{"formula": "tetragonal MnNi7As2", "sg": "No. 139", "xc": "r²SCAN", "bulk elastic modulus [GPa]": 169}
{"formula": "CdP2", "sg": "Pna21", "xc": "r²SCAN+rVV10", "bulk elastic modulus [GPa]": 65}
{"formula": "orthorhombic Mg2ZnSe2S", "sg": "No. 36", "xc": "r²SCAN", "bulk elastic modulus [GPa]": 58}
{"formula": "skippenite (Bi2TeSe2)", "sg": "No. 166", "xc": "r²SCAN+D4", "bulk elastic modulus [GPa]": 31}
{"formula": "alpha-zirconium", "experimental value": "bulk modulus 91.1 GPa", "xc": "r²SCAN", "bulk elastic modulus [GPa]": 95}
{"formula": "trigonal Ca6N3ClF2", "sg": "No. 164", "xc": "r²SCAN", "bulk elastic modulus [GPa]": 71}
{"formula": "cubic Tb3Al", "sg": "No. 221", "xc": "r²SCAN", "bulk elastic modulus [GPa]": 51}
{"formula": "Fe2Ni3", "sg": "C2/m", "xc": "r²SCAN", "bulk elastic modulus [GPa]": 200}
{"formula": "triclinic Hf3SnO8", "sg": "No. 2", "xc": "r²SCAN", "bulk elastic modulus [GPa]": 201}
{"formula": "orthorhombic HfMnGe", "sg": "No. 62", "xc": "r²SCAN", "bulk elastic modulus [GPa]": 129}
{"formula": "ZrCuGeAs", "sg": "P4/nmm", "xc": "r²SCAN", "bulk elastic modulus [GPa]": 126}
{"formula": "L12 LuGa3", "xc": "r²SCAN", "bulk elastic modulus [GPa]": 77}